Relaxed structures from a DFT study of Zn on Al's site at the As core of the 30° Shockley partial in AlAs (F-43m)

They can include metastable forms and reference structures, such as a clean host or a free molecule. Learned potentials proposed many of the starting structures, and made any amorphous part.

The defect in the dipole's cell (Al287As288Zn, charge -1), relaxed in r2SCAN:
576
Lattice="21.4726 -19.6914 0.9582 20.3661 19.6914 -0.876 0 0 16.0645" pbc="T T T"
As 12.518 9.426 -0.377
Al 14.848 10.232 -0.253
Al 28.768 10.236 -0.312
As 17.213 6.139 -0.205
As 24.185 6.13 -0.175
Al 19.535 6.948 -0.172
Al 26.497 6.945 -0.23
As 19.512 9.407 -0.185
As 26.465 9.401 -0.233
Al 21.832 10.221 -0.181
As 14.88 12.696 -0.227
Al 17.21 13.51 -0.152
Al 24.148 13.498 -0.175
Al 17.271 3.682 -0.137
Al 24.255 3.673 -0.118
As 21.834 12.68 -0.144
As 17.277 15.97 -0.062
As 24.171 15.955 -0.098
Al 15.224 0.422 0.04
Al 22.065 0.398 0.029
Al 19.61 16.806 -0.039
As 12.982 -0.456 0.129
Al 26.908 -2.862 0.225
Al 13.013 -2.912 0.281
As 29.342 -6.949 0.383
As 31.692 -3.596 0.371
Al 10.744 -6.304 0.466
Al 31.671 -6.082 0.474
As 10.778 -3.895 0.471
As 8.402 -7.015 0.595
Al 6.104 -2.899 0.715
Al 34.047 -2.82 0.828
As 6.149 -0.434 0.855
Al 3.915 0.446 0.961
As 41.281 -0.423 1.066
Al 38.981 0.409 1.131
As 34.212 -0.375 1.227
As 4.233 2.887 1.21
Al 6.608 3.672 1.236
As 6.662 6.141 1.369
Al 34.544 3.748 1.477
As 34.585 6.197 1.513
Al 9.016 6.939 1.528
As 32.237 3.02 1.635
Al 11.345 10.266 1.606
As 11.452 2.81 1.661
As 13.7 6.132 1.701
Al 29.954 7.007 1.658
As 29.938 9.453 1.677
As 9.606 -0.607 1.757
Al 13.741 3.663 1.798
Al 27.723 3.68 1.828
As 20.706 6.132 1.843
As 27.662 6.142 1.771
Al 16.025 6.948 1.789
Al 23.022 6.946 1.833
As 16.021 9.412 1.767
As 22.992 9.403 1.823
Al 18.347 10.226 1.821
Al 25.307 10.217 1.783
As 25.3 12.673 1.816
As 30.079 -0.429 1.919
As 18.455 2.861 1.892
As 25.42 2.857 1.894
Al 20.772 3.674 1.904
As 18.365 12.687 1.858
Al 20.687 13.508 1.875
Al 23.061 16.804 1.938
As 23.254 -0.423 2.039
Al 25.56 0.401 2.004
As 20.741 15.968 1.961
As 16.3 -0.415 2.103
Al 11.795 0.432 2.069
Al 18.602 0.409 2.055
As 18.759 -16.819 2.209
Al 21.075 -15.989 2.17
As 21.146 -13.528 2.247
As 21.079 -3.693 2.182
Al 16.434 -2.869 2.212
Al 23.397 -2.877 2.184
Al 16.528 -12.692 2.308
Al 23.472 -12.712 2.253
As 16.532 -10.236 2.333
As 23.494 -10.249 2.283
Al 18.846 -9.423 2.286
Al 25.824 -9.435 2.325
As 18.823 -6.966 2.269
As 25.813 -6.972 2.297
Al 21.14 -6.15 2.251
As 14.137 -3.706 2.308
As 28.098 -3.688 2.273
Al 30.421 -2.83 2.308
Al 32.212 0.668 2.303
Al 14.18 -6.163 2.352
Al 28.142 -6.147 2.368
Al 9.567 -3.003 2.396
As 30.492 -10.268 2.474
Al 11.894 -9.45 2.466
As 11.88 -7.003 2.498
As 32.84 -6.943 2.514
Al 7.242 -6.204 2.615
Al 35.184 -6.159 2.729
As 7.258 -3.756 2.671
Al 7.509 0.423 2.731
As 35.241 -3.697 2.817
Al 37.595 -2.886 2.912
As 2.842 -0.424 2.977
Al 0.553 0.419 3.036
As 37.819 -0.431 3.116
Al 35.517 0.372 3.216
As 7.826 2.83 3.252
As 35.664 2.855 3.445
Al 33.432 6.995 3.541
Al 10.215 3.577 3.584
As 10.18 6.07 3.582
As 12.511 9.414 3.639
Al 31.143 3.822 3.676
As 31.102 6.256 3.663
Al 12.506 6.932 3.686
Al 28.779 10.245 3.701
As 14.954 2.856 3.84
As 28.887 2.859 3.825
As 17.21 6.132 3.811
As 24.191 6.134 3.839
Al 19.534 6.946 3.845
Al 26.501 6.957 3.782
As 19.515 9.407 3.83
As 26.471 9.414 3.781
Al 14.844 10.23 3.762
Al 21.835 10.225 3.836
As 14.868 12.698 3.792
Al 24.165 13.51 3.84
As 21.947 2.856 3.92
Al 17.277 3.672 3.888
Al 24.254 3.676 3.895
As 21.848 12.687 3.871
Al 17.201 13.509 3.867
As 24.221 15.974 3.916
As 26.687 -0.422 4.047
Al 22.091 0.401 4.036
Al 28.992 0.38 3.964
As 17.259 15.97 3.963
Al 19.59 16.802 3.981
As 19.793 -0.421 4.055
Al 15.082 0.41 4.083
As 22.22 -16.812 4.174
Al 17.601 -15.997 4.231
Al 24.553 -15.985 4.179
As 17.607 -3.698 4.215
As 24.575 -3.698 4.215
Al 19.913 -2.875 4.181
Al 26.897 -2.869 4.249
As 12.75 -0.436 4.2
As 17.669 -13.531 4.301
As 24.63 -13.524 4.266
Al 19.986 -12.709 4.263
Al 26.971 -12.716 4.32
As 20.002 -10.246 4.292
As 26.998 -10.246 4.347
Al 22.325 -9.43 4.287
As 15.354 -6.976 4.343
As 22.307 -6.97 4.268
Al 17.662 -6.153 4.279
Al 24.633 -6.157 4.291
Al 12.959 -2.883 4.306
As 13.069 -10.254 4.443
Al 15.376 -9.429 4.353
As 29.344 -6.942 4.402
As 31.707 -3.587 4.384
Al 29.333 -9.421 4.453
Al 10.689 -6.145 4.49
Al 31.676 -6.078 4.488
As 10.645 -3.657 4.503
As 8.395 -6.994 4.611
Al 6.178 -2.894 4.723
Al 34.085 -2.851 4.831
As 6.442 -0.43 4.816
Al 4.101 0.414 4.944
Al 32.282 0.666 4.891
As 41.213 -0.425 5.097
Al 38.918 0.412 5.168
As 4.271 2.871 5.212
As 34.422 -0.443 5.261
Al 6.627 3.672 5.258
As 6.666 6.139 5.375
Al 34.567 3.753 5.478
As 34.593 6.201 5.531
Al 9.011 6.928 5.555
Al 11.346 10.263 5.622
As 11.397 2.788 5.713
As 32.279 2.998 5.655
As 13.692 6.117 5.727
Al 29.949 7.016 5.688
As 29.936 9.459 5.698
Al 13.74 3.649 5.812
Al 27.713 3.685 5.817
As 27.658 6.146 5.784
Al 16.025 6.94 5.805
Al 23.025 6.945 5.847
As 16.017 9.404 5.78
As 22.992 9.402 5.84
Al 18.345 10.221 5.835
Al 25.306 10.213 5.8
As 25.295 12.668 5.837
As 18.468 2.86 5.91
As 25.412 2.858 5.907
Al 20.782 3.674 5.921
As 20.708 6.131 5.858
As 18.367 12.683 5.869
Al 20.689 13.507 5.886
Al 23.067 16.809 5.938
As 30.276 -0.363 5.962
Al 18.622 0.406 6.04
Al 25.527 0.401 6.035
As 20.748 15.968 5.966
As 16.327 -0.424 6.059
As 23.231 -0.426 6.067
As 18.744 -16.817 6.227
Al 21.063 -15.987 6.189
As 21.076 -3.695 6.204
Al 16.439 -2.878 6.212
Al 23.392 -2.879 6.204
As 21.141 -13.525 6.264
Al 16.534 -12.689 6.324
Al 23.466 -12.703 6.271
As 23.493 -10.241 6.299
Al 18.847 -9.422 6.305
Al 25.825 -9.428 6.343
As 18.822 -6.965 6.291
As 25.821 -6.963 6.314
Al 21.139 -6.152 6.27
As 14.143 -3.719 6.29
As 28.123 -3.666 6.286
Al 30.452 -2.794 6.321
Al 11.665 0.394 6.279
As 16.534 -10.234 6.354
Al 11.894 -9.455 6.45
As 11.883 -7.009 6.445
Al 14.187 -6.173 6.353
Al 28.151 -6.131 6.384
As 30.497 -10.28 6.482
As 32.836 -6.946 6.531
Al 7.236 -6.215 6.643
Al 9.539 -3.008 6.637
As 7.233 -3.77 6.725
Al 35.178 -6.16 6.755
As 35.227 -3.697 6.859
Al 37.578 -2.88 6.94
As 2.873 -0.415 6.92
Al 0.575 0.419 7.002
Al 7.371 0.443 6.962
As 37.767 -0.421 7.176
As 9.544 -0.604 7.262
Al 35.466 0.433 7.306
As 7.782 2.862 7.301
As 35.662 2.892 7.474
Al 10.173 3.606 7.642
As 10.172 6.088 7.611
Al 33.426 7.003 7.556
Al 31.121 3.759 7.667
As 31.111 6.21 7.669
Al 12.507 6.938 7.711
As 12.511 9.416 7.656
Al 28.769 10.236 7.72
As 14.967 2.857 7.849
As 28.853 2.884 7.831
As 17.215 6.14 7.828
Al 26.498 6.945 7.802
As 19.513 9.407 7.847
As 26.465 9.402 7.799
Al 14.848 10.226 7.779
As 14.876 12.691 7.805
Al 29.027 0.433 7.914
As 21.949 2.854 7.941
Al 17.285 3.684 7.897
Al 24.258 3.673 7.914
As 24.186 6.131 7.857
Al 19.539 6.949 7.86
Al 21.833 10.222 7.852
As 21.835 12.681 7.888
Al 17.209 13.507 7.88
Al 24.149 13.499 7.857
As 24.173 15.957 7.934
As 26.725 -0.411 8.033
As 17.276 15.968 7.97
Al 19.609 16.804 7.992
As 19.76 -0.419 8.081
Al 15.239 0.415 8.075
Al 22.067 0.398 8.062
As 22.231 -16.812 8.178
Al 24.566 -15.987 8.183
As 17.591 -3.693 8.234
As 24.584 -3.692 8.228
Al 19.901 -2.874 8.199
As 12.995 -0.463 8.167
Al 17.605 -15.989 8.255
As 17.672 -13.526 8.32
As 24.633 -13.526 8.273
Al 19.987 -12.705 8.281
Al 26.973 -12.723 8.339
As 20.006 -10.244 8.309
Al 22.327 -9.427 8.305
As 22.312 -6.967 8.284
Al 17.652 -6.151 8.298
Al 24.637 -6.151 8.307
Al 13.018 -2.923 8.317
Al 26.907 -2.861 8.257
As 26.998 -10.253 8.361
Al 15.365 -9.427 8.371
As 15.34 -6.971 8.363
As 29.342 -6.954 8.416
As 31.692 -3.598 8.404
As 13.049 -10.233 8.459
Al 29.334 -9.433 8.467
Al 10.745 -6.307 8.5
Al 31.671 -6.085 8.507
As 10.78 -3.897 8.506
As 8.402 -7.014 8.627
Al 6.106 -2.897 8.747
Al 34.047 -2.821 8.861
As 6.154 -0.426 8.886
Al 3.915 0.445 8.992
As 41.28 -0.424 9.097
Al 38.98 0.409 9.162
As 4.239 2.888 9.239
As 34.211 -0.376 9.259
Al 6.607 3.683 9.312
As 6.657 6.146 9.407
Al 34.544 3.748 9.509
As 34.585 6.197 9.545
Al 9.007 6.928 9.597
Al 11.346 10.262 9.644
As 11.437 2.82 9.7
As 32.236 3.02 9.667
As 13.703 6.136 9.744
Al 29.954 7.007 9.691
As 29.938 9.453 9.71
As 9.599 -0.612 9.795
Al 13.761 3.674 9.822
As 27.662 6.142 9.803
Al 16.033 6.949 9.825
As 16.02 9.412 9.8
Al 25.307 10.217 9.816
As 25.3 12.674 9.848
As 18.461 2.86 9.925
As 25.42 2.858 9.927
Al 20.776 3.674 9.936
Al 27.724 3.681 9.861
As 20.706 6.132 9.876
Al 23.023 6.946 9.866
As 22.992 9.404 9.856
Al 18.347 10.226 9.854
As 18.364 12.687 9.89
Al 20.687 13.508 9.907
As 30.079 -0.429 9.951
Al 25.56 0.401 10.037
As 20.741 15.968 9.993
Al 23.06 16.804 9.97
As 16.306 -0.417 10.138
As 23.255 -0.423 10.072
Al 11.791 0.408 10.098
Al 18.607 0.407 10.088
As 18.758 -16.819 10.24
Al 21.073 -15.988 10.2
As 21.08 -3.694 10.215
Al 16.438 -2.873 10.244
Al 23.397 -2.877 10.217
As 21.145 -13.527 10.279
Al 16.528 -12.692 10.341
Al 23.471 -12.71 10.287
As 23.492 -10.247 10.315
Al 18.846 -9.423 10.319
As 18.823 -6.966 10.303
As 25.812 -6.972 10.329
Al 21.14 -6.151 10.284
As 14.142 -3.712 10.342
As 28.097 -3.688 10.304
Al 30.421 -2.831 10.34
Al 32.212 0.668 10.335
As 16.532 -10.237 10.366
Al 25.822 -9.435 10.359
Al 14.182 -6.168 10.384
Al 28.141 -6.147 10.399
Al 9.567 -3.012 10.434
As 30.495 -10.28 10.502
Al 11.894 -9.451 10.499
As 11.88 -7.004 10.532
As 32.839 -6.947 10.547
Al 7.241 -6.204 10.647
As 7.256 -3.756 10.704
Al 35.183 -6.161 10.762
As 35.24 -3.699 10.85
Al 7.5 0.424 10.778
Al 37.594 -2.887 10.944
As 2.842 -0.424 11.008
As 37.819 -0.432 11.148
Al 0.552 0.418 11.066
Al 35.517 0.372 11.248
As 7.821 2.829 11.305
As 35.664 2.855 11.477
As 10.178 6.069 11.632
Al 33.432 6.995 11.574
Al 10.21 3.574 11.671
Al 31.143 3.822 11.708
As 31.102 6.256 11.696
Al 12.504 6.932 11.736
As 12.511 9.413 11.676
Al 28.779 10.246 11.733
As 17.21 6.131 11.847
Al 26.502 6.957 11.815
As 26.471 9.414 11.813
Al 14.843 10.23 11.798
As 14.868 12.697 11.824
As 14.948 2.857 11.867
As 28.887 2.858 11.858
Al 17.273 3.672 11.915
Al 24.255 3.676 11.928
As 24.191 6.134 11.871
Al 19.533 6.946 11.878
As 19.514 9.406 11.863
Al 21.835 10.224 11.868
As 21.846 12.686 11.903
Al 17.201 13.509 11.9
Al 24.163 13.508 11.873
As 24.218 15.972 11.948
Al 28.992 0.38 11.996
As 21.948 2.856 11.954
As 17.259 15.97 11.995
Al 19.59 16.803 12.013
As 19.794 -0.421 12.09
As 26.688 -0.422 12.079
Al 15.078 0.41 12.111
Al 22.092 0.401 12.069
As 22.217 -16.811 12.2
Al 24.548 -15.983 12.21
As 17.607 -3.698 12.249
As 24.575 -3.698 12.247
Al 19.913 -2.875 12.214
As 12.747 -0.434 12.231
Al 17.6 -15.997 12.263
As 17.669 -13.531 12.333
As 24.63 -13.523 12.297
Al 19.985 -12.709 12.295
As 20.002 -10.246 12.324
Al 22.325 -9.43 12.321
As 22.307 -6.97 12.301
Al 17.663 -6.153 12.313
Al 24.633 -6.157 12.324
Al 12.959 -2.881 12.334
Al 26.898 -2.869 12.281
Al 26.97 -12.713 12.37
As 26.998 -10.244 12.378
Al 15.376 -9.43 12.386
As 15.355 -6.977 12.377
As 29.345 -6.943 12.429
As 31.707 -3.587 12.415
As 13.07 -10.254 12.475
Al 29.334 -9.422 12.485
Al 10.689 -6.144 12.524
Al 31.676 -6.078 12.521
As 10.645 -3.657 12.539
As 8.395 -6.994 12.643
Al 6.174 -2.896 12.758
Al 34.085 -2.851 12.863
As 6.435 -0.437 12.854
Al 32.283 0.665 12.924
Al 4.098 0.415 12.977
As 41.214 -0.425 13.128
Al 38.919 0.411 13.199
As 4.254 2.872 13.236
As 34.423 -0.443 13.294
Al 6.612 3.662 13.328
As 6.672 6.137 13.409
Al 34.568 3.752 13.51
As 34.594 6.201 13.564
Al 9.022 6.935 13.623
As 11.389 2.795 13.747
As 32.28 2.998 13.688
Al 29.948 7.016 13.72
As 29.936 9.459 13.73
Al 11.344 10.267 13.66
Al 13.706 3.639 13.837
Al 27.713 3.685 13.85
As 13.688 6.115 13.767
As 27.658 6.146 13.816
Al 16.016 6.938 13.84
As 16.017 9.404 13.814
Al 25.305 10.213 13.833
As 18.462 2.861 13.94
As 25.411 2.858 13.94
As 20.707 6.131 13.891
Al 23.024 6.944 13.88
As 22.991 9.401 13.872
Al 18.344 10.221 13.868
As 18.367 12.683 13.902
As 25.294 12.667 13.87
Al 20.689 13.507 13.918
As 30.276 -0.364 13.994
Al 20.776 3.674 13.952
As 20.747 15.968 13.998
Al 23.066 16.809 13.971
As 16.322 -0.421 14.091
As 23.23 -0.426 14.1
Al 18.617 0.408 14.072
Al 25.527 0.401 14.068
Al 21.063 -15.987 14.22
As 21.076 -3.695 14.237
Al 16.436 -2.875 14.244
Al 23.392 -2.879 14.237
As 18.744 -16.817 14.258
As 21.141 -13.526 14.296
Al 23.467 -12.704 14.305
As 23.495 -10.242 14.331
Al 18.848 -9.422 14.339
As 18.822 -6.965 14.324
As 25.822 -6.962 14.346
Al 21.139 -6.152 14.304
As 14.14 -3.716 14.321
As 28.123 -3.667 14.317
Al 11.649 0.425 14.305
Al 16.534 -12.689 14.357
As 16.534 -10.234 14.388
Al 25.826 -9.427 14.377
Al 14.185 -6.17 14.385
Al 28.153 -6.132 14.415
Al 30.452 -2.794 14.352
As 30.495 -10.271 14.509
Al 11.894 -9.455 14.482
As 11.883 -7.009 14.477
As 32.837 -6.942 14.563
Al 7.236 -6.215 14.675
Al 9.535 -2.994 14.672
Al 35.179 -6.157 14.788
As 7.232 -3.772 14.758
As 35.228 -3.695 14.891
Al 37.579 -2.879 14.972
As 2.872 -0.416 14.954
Al 0.575 0.419 15.035
Al 7.354 0.468 14.998
As 37.769 -0.42 15.208
As 9.532 -0.593 15.289
Al 35.468 0.433 15.338
As 7.78 2.856 15.317
As 35.664 2.892 15.506
As 10.173 6.093 15.641
Al 33.426 7.003 15.588
Zn 10.164 3.622 15.673
Al 31.121 3.759 15.699
As 31.111 6.21 15.701
Al 12.475 6.943 15.74
Al 29.027 0.433 15.946
As 14.956 2.862 15.879
As 28.854 2.884 15.863
As 21.945 2.854 15.973
As 19.756 -0.417 16.113
As 26.726 -0.412 16.066
As 22.227 -16.812 16.21
Al 24.562 -15.99 16.216
Al 19.899 -2.872 16.231
Al 17.607 -15.99 16.288
As 24.634 -13.528 16.304
Al 19.988 -12.706 16.314
As 20.007 -10.245 16.341
Al 22.328 -9.428 16.338
As 22.313 -6.968 16.316
Al 24.638 -6.152 16.339
Al 17.651 -6.148 16.33
As 17.588 -3.691 16.266
As 24.584 -3.692 16.261
As 17.672 -13.526 16.352
Al 26.978 -12.726 16.37
As 27 -10.253 16.393
Al 15.365 -9.425 16.403
As 15.338 -6.969 16.396
As 13.049 -10.232 16.492
Al 29.336 -9.429 16.499
